According to HSE, Na3LaPa2Te6 (C2/m) has a calculated band gap of 0.00 eV.
At the HSE level, sodium tetrachloroferrate(III) (P212121) shows a calculated band gap of 3.62 eV.
At the HSE level, AlVO4 (P63mc) shows a calculated band gap of 4.95 eV.
At the HSE level, vanadyl dibromide (Immm) shows a calculated band gap of 1.08 eV.
According to r²SCAN, Pd5Cu6Zn (Immm) has a calculated band gap of 0.00 eV.
According to HSE, SrMg3Cl8 (strontium magnesium chloride) (R-3m) has a calculated band gap of 6.49 eV.
At the HSE level, RbK3Pa2Se6 (rubidium potassium protactinium selenide) (C2/m) shows a calculated band gap of 2.20 eV.
According to HSE, B1 La1 N2 (P-1) has a calculated band gap of 3.25 eV.